- F/a-HfO₂ at 6.7 F atoms nm⁻², surface Hf atom (bonded to 5 O and F, and to F of the adsorbate; 3.2 Å below the adsorbate-free surface's top heavy atom) beside reacted F2 (split into 2 × F (on Hf)), adsorption density 0.84 nm⁻²: r²SCAN+rVV10 (remark: one small patch, and a learned potential made the glass; the surface is metastable, as it has a lower form; other products may be lower) shortest Hf–O bond length 2.09 Å, d_max(Hf–O) 2.46 Å, bond distance R(Hf–F) 2.14 Å, d(Hf–F_ads) 1.92 Å
- Ta diffusion along the coincidence interface of Ru(0001) with Ti-terminated TiN(111), 16:13 lattice match, 13.9° rotation, strains of 0.3% and 0.3% in TiN: RPBE (remark: the same calculation in r2SCAN missed its lab check; an idealized interface) migration energy of the Ta–vacancy pair on Ru sites along [21̄1̄0] 2.44 eV, migration energy of the Ta–vacancy pair on Ru sites along [011̄0] 2.44 eV
- InSb (F-43m) with Sn on 3.12% of the Sb sites (4.5×10²⁰ cm⁻³), periodic array of neutral dopants, at the undoped r2SCAN+rVV10 lattice, no spin-orbit coupling: TASK on r²SCAN geometries (remark: not checked against measurements) depth of the Fermi level below the VBM (pristine host, same hole density, compensating jellium) 0.210 eV
- reaction Ti(N(CH3)2)2Cl2* → Ti(N(CH3)2)2Cl* + Cl* on Si-terminated C54-TiSi2(111) precovered with 8.8 Cl per nm², lateral cell area: 1.36 nm²: harmonic transition-state theory on RPBE//rev-vdW-DF2 (remark: the barrier may be too high, as the path starts above the reactants' lowest state; the saddle has no imaginary mode on a rigid slab; the surface itself rearranges; counts from the reactant's rearranged layer; the top may be too high, as its layer is in a higher form than the reactant's; the search may have missed a lower arrangement of the layer; may include a further rebuilding of the surface; may be too fast, as any rise to the separated fragments isn't counted) base-10 logarithm of the reaction probability per incident gas molecule at 300 °C, if not blocked by the layer -39.8
- a shorted capacitor of polar (Pca21) HfO2 (001) between C-ended TaC(111) electrodes, 8 cation planes thick, rock-salt TaC strained to fit the film, single domain, polarization counted from cubic fluorite: PBEsol on r²SCAN+rVV10 geometries (remark: the same calculation in r2SCAN+rVV10 missed its lab check; an electrode reconstructed; an interface reacted; includes any change in the interface's bonding) change in electron barrier height on polarisation reversal (pointing away from the electrode minus towards it) -0.84 eV
- gaseous Ru(acac)3, name: tris(acetylacetonato)ruthenium: G0W0@ωB97X-D3(BJ)//ωB97X-D3(BJ) (remark: not checked against measurements) electron binding energy of occupied level 7, numbered downward from the highest with degenerate levels taken together 8.4 eV, electron binding energy of occupied level 8, numbered downward from the highest with degenerate levels taken together 8.5 eV, electron binding energy of occupied level 9, numbered downward from the highest with degenerate levels taken together 8.6 eV, electron binding energy of occupied level 10, numbered downward from the highest with degenerate levels taken together 9.2 eV, electron binding energy of occupied level 11, numbered downward from the highest with degenerate levels taken together 9.5 eV, electron binding energy of occupied level 12, numbered downward from the highest with degenerate levels taken together 10.1 eV
- Cl2 adsorbed on bare bixbyite Y2O3(111), coverage 0.52 per nm², intact: r²SCAN+rVV10 (remark: not checked against measurements; at best metastable, as a reacted form is lower in r2SCAN+rVV10) electronic adsorption energy ΔE_ads, exothermic negative -1.02 eV
- clean Si(001)-2×1 whose outermost atomic layer is P, neutral S atom on Si's site, lateral cell area of 2.36 nm²: RPBE//r²SCAN+rVV10 (remark: r2SCAN+rVV10 missed its lab check; includes a rearrangement of the surface; may include the trapping of the dopant's carrier) segregation energy from layer 9 to layer 2, negative if favorable -0.57 eV, E_seg(9→3), inter-row site, negative = favourable -0.06 eV
- cubic Ir [Fm3̄m, cubic], ruthenium as a solute on the (111) face, Ru adatom attached to the close-packed B-type step (triangular microfacet) of unreconstructed vicinal (332), terrace width 12.5 Å, one Ru per 8.1 Å of step: PBEsol (remark: converged only to about 0.04 eV) work-function shift Δφ with respect to the clean surface -0.20 eV
- otherwise clean Si(111)-2×2 with adatoms, reaction I* + H* → HI(g) (recombinative desorption) at an adatom and the nearest rest atom (Si-I and Si-H), 1.54 nm² cell: rev-vdW-DF2//r²SCAN+rVV10 (remark: not checked against measurements) ΔE_rxn (separated products) 2.47 eV
- pristine hexagonal La₂O₃(0001), O atom (bonded to C, and to La of the surface; one of 3 alike) of intact adsorbed Mo(CO)6, adsorption density 0.83 nm⁻²: r²SCAN on r²SCAN+rVV10 geometries (remark: a bond of the surface opens) ground-state partial charge on O from Bader analysis -1.19 e, spread of initial-state O 1s binding-energy shifts over like sites (maximum minus minimum) 0.29 eV
- diamond(100)-(2×1), with one H on each dimer atom, after replacing 7.9 H per nm² by Br, A = 1.01 nm² per surface cell: r²SCAN+rVV10 nbb,broken per simulation cell 0
- Hf [P63/mmc], B trapped at a vacancy, B next to 6 Hf: r2SCAN B vibrational energy ħω (lowest of three modes, frozen host lattice) 69 meV, B vibrational energy ħω (middle of three modes, frozen host lattice) 73 meV, highest of the three localised-mode energies of boron (frozen host) 75 meV
- glassy Al₃O₃N, reaction Al-O + NH3 → Al-NH2 + H-O of one molecule with one Al-O bond, attack on Al bonded to 4 O and 1 N, at one 1.98 Å bond chosen for a low-energy TS, the leaving O linking 3 Al with angles of 89° and 138° to that bond: PBE0-D3(BJ) on r²SCAN+rVV10 geometries (remark: a learned potential made the glass) computed band gap at Γ of the host cell before the molecule is added 5.47 eV, computed Γ–Γ gap of the periodic cell at the reactant-complex geometry 5.54 eV
- the second transition state in the aqueous cleavage of the Si-O bond of Si(OSiH3)(CH3)2-OSiH3 (a cluster model of a low-k organosilicate) by F⁻ with NH4⁺, 3 further explicit waters, etchant at 1 mol/L, its parts already together, associative path; at this point: Si-O breaks: B3LYP-D4/C-PCM Si-O bond distance (bond to the leaving group) 2.398 Å, unsigned wavenumber of the imaginary mode 120 1/cm
- dissociation of adsorbed CH₃C(CH₃)NH into CH₃C(CH₃)N* and H* on Al-terminated NiAl(100): harmonic transition-state theory on optB88-vdW//rev-vdW-DF2 (remark: the same calculation in rev-vdW-DF2 missed its lab check on barriers) log10 of the forward rate coefficient in s⁻¹ at 200 °C 0.8, log10 of the forward rate coefficient in s⁻¹ at 300 °C 3.3, log10 of the forward rate coefficient in s⁻¹ at 400 °C 5.1, log10 of the reverse rate constant in s⁻¹ at 300 °C, per site at unit coverages -1.6, base-10 logarithm of the reactive sticking coefficient at 300 °C 0.0
- amorphous In-Zn-O with In:Zn = 5:1, In atom (bonded to 6 O; 3.94 Å from the defect) at an O vacancy holding one H (charge +1; as H on metal; the missing O was bonded to 1 In and 2 Zn; nearest metals Zn at 1.8 Å, Zn at 1.9 Å, In at 2.0 Å, In at 3.2 Å and In at 3.7 Å): r2SCAN (remark: such values missed their lab check, which had only other elements; a learned potential made the glass) indium-115 quadrupolar coupling C_Q 341 MHz, EFG asymmetry parameter η 0.89
- the aqueous cleavage of the Al-As bond of AlCl2(H2O)-AsH2 (a cluster model of AlAs) by HCl, 3 further explicit waters, etchant at 1 mol/L, its parts already together, an alternative to the lowest path found, direct path with no adduct: r²SCAN-D4/SMD//B3LYP-D4 (remark: this method missed its lab check; the metal has fewer neighbors than in many solids, so may react far more easily than its film; the metal may hold too few waters; ωB97M-V's barriers on metals are below measured ones) ΔG‡(25 °C, largest rise from reactants or any earlier minimum) 54.0 kJ/mol
- buckled-dimer Si₀.₅Ge₀.₅(100)p(2×2) surface without adsorbates, C atom (bonded to H and 2 C) of intact adsorbed acetylacetone (enol), adsorption density 0.82 nm⁻²: r²SCAN ΔSCF on r²SCAN+rVV10 geometries (remark: not checked against measurements; one random arrangement of the alloy) C 1s CLS vs. gaseous acetylacetone (C site bonded to H and 2 C) -1.20 eV, initial-state part of the C 1s shift (relative to C bonded to H and 2 C in gaseous Hacac) 0.69 eV, final-state (screening) part of the C 1s shift (relative to C bonded to H and 2 C in gaseous Hacac) -1.89 eV
- Al4Sb3As [P-43m], interstitial Au, an ordered alloy: HSE06 (remark: a lower state may be missing; spin-orbit coupling matters here, and is left out; less sure for a partly filled d or f shell; a charge may not be stable; this method missed its lab check) (+/0) thermodynamic transition level above the valence band edge 1.07 eV, (+/0) thermodynamic transition level below the conduction band edge 0.35 eV, (0/−) thermodynamic transition level above the valence band edge 1.12 eV, (0/−) thermodynamic transition level below the conduction band edge 0.31 eV
- heavily tellurium-doped AlP (F-43m, 1.5×10²¹ dopant atoms/cm³ on 6.25% of the phosphorus sites), periodically doped with neutral impurities, r2SCAN cell parameters from before doping, excluding SOC: LAK on r²SCAN geometries (remark: the same calculation in HSE06 missed its lab check) computed shift in bandgap energy from the undoped to the doped crystal (host-like band edges) -0.045 eV
- amorphous In-Ga-O with In:Ga = 2:1, O atom (bonded to 2 In and 1 Ga at 1.80 to 2.23 Å), quenched structure 4, no defects: r2SCAN (remark: such values missed their lab check; a learned potential made the glass) C_Q(¹⁷O) -5.05 MHz, EFG asymmetry parameter η 0.68
- amorphous In-Zn-O with In:Zn = 1:2, O atom (bonded to 1 In and 3 Zn; 3.19 Å from the defect) at an O vacancy holding one H (charge -1; as H on metal; the missing O was bonded to 2 In and 2 Zn; nearest metals Zn at 1.9 Å, In at 2.1 Å, In at 2.3 Å, Zn at 2.7 Å and Zn at 3.2 Å): LAK on r²SCAN geometries (remark: such values missed their lab check; a learned potential made the glass; it may ionize in a larger cell; metals trap two of the electrons, and in HSE06 such forms are almost never as stable as charge +1) C_Q(¹⁷O) 1.81 MHz
- bilayer of WSiGeN4 (N-Si-N-W-N-Ge-N from the bottom) on MoSi2N4 in AbBcBbA AbBcBbA stacking, stacking written from the bottom layer up, anion sites capitalized, lattice mismatch fully accommodated by strain: r²SCAN+rVV10 (remark: not checked against measurements) stacking energy relative to AbBcBbA BcCaCcB 67.08 meV per unit cell, van der Waals gap (distance between facing atomic planes) 3.499 Å, Δφ (electrostatic potential in vacuum, above minus below) -556.2 mV
- wurtzite ZnO [P63mc], B on O's site, charge +3, B relaxed off the site, like an interstitial beside a vacancy, no free-carrier scattering, 1e20 defects/cm³: r²SCAN + T-matrix and Boltzmann transport (remark: this method missed its lab check on dopants that give free carriers; the defect's scattering is probably a little low) lattice thermal conductivity perpendicular to the c axis at 300 K 18.2 W/m·K, κL ∥ c at 300 K 18.4 W/m·K
- wurtzite AlN, P substituting for Al, net spin moment: 1 μB for charge -3, 0 μB for charge -4: DD-r²SCAN + one-dimensional multiphonon theory with HSE06 coupling (remark: one charge is never the lowest (negative U); an unsure charge correction; the repulsion is overstated; such values missed their lab check badly, and real capture can be far faster) electron capture cross section by direct multiphonon emission at 300 K for the defect in charge state -3 1.6e-23 cm²
- rs-ZnO with 8.33% Sc and 4.17% charge-compensating vacancies on the cation sites, no applied stress, one SQS realization with cell contents Zn₄₂Sc₄O₄₈: r²SCAN+rVV10 cell parameter a 4.268 Å
- perovskite CaTiO3 with 6 Sr for Ca and 6 Hf for Ti in 8 formula units, one quasi-random cell, stress-free, space group P1: PBEsol (remark: not checked against measurements) highest Γ-point optical phonon frequency (40-atom cell, without LO-TO splitting) 817 1/cm
- the aqueous cleavage of the Si-O bond of Si(OH)3-OH by acid hydrolysis with H3O⁺, 4 further explicit waters, etchant at 1 mol/L, associative path: ωB97M-V/SMD//B3LYP-D4 (remark: this method missed its lab check; probably too high, as the hydronium must stay beside the bond) G(reactant complex) − G(separated reactants) at 25 °C 27.5 kJ/mol, Gibbs energy of the addition intermediate at 25 °C measured from the isolated reactants 63.2 kJ/mol, relative Gibbs energy of TS2 at 25 °C (Si-O cleavage and 2 H transfers, separated reactants set to zero) 68.9 kJ/mol, ΔG(separated reactants → product complex) at 25 °C 19.8 kJ/mol
- the gas-phase dissociative electron attachment e⁻ + SiCl3(hmds) → SiCl2(hmds) + Cl⁻, hmds: bis(trimethylsilyl)amido: B2GP-PLYP-D3(BJ)//ωB97X-D3(BJ) (remark: not checked against measurements) thermochemical threshold Eth(0 K) 1.09 eV
- α-GaN, defect pair of Ca substituting for Ga and Sc substituting for Ga, charge +1, spin 1, about Cs symmetry, nucleus: Sc with 4 N at 2.02 to 2.08 Å, part of the defect, 4.84 Å from the atom with the most spin: r²SCAN on HSE06 geometries spin density integrated over the atom's Voronoi cell 0.002 electrons
- amorphous In-Zn-O with In:Zn = 2:1, O atom (bonded to 3 In and 1 Zn; 3.73 Å from the defect) at interstitial H (charge -1; as a hydroxyl; nearest metals In at 2.5 Å, Zn at 2.5 Å, In at 2.6 Å, In at 2.7 Å and In at 3.0 Å): LAK on r²SCAN geometries (remark: such values missed their lab check; a learned potential made the glass; it may ionize in a larger cell; metals trap two of the electrons, and in HSE06 such forms are almost never as stable as charge +1) C_Q(¹⁷O) 2.32 MHz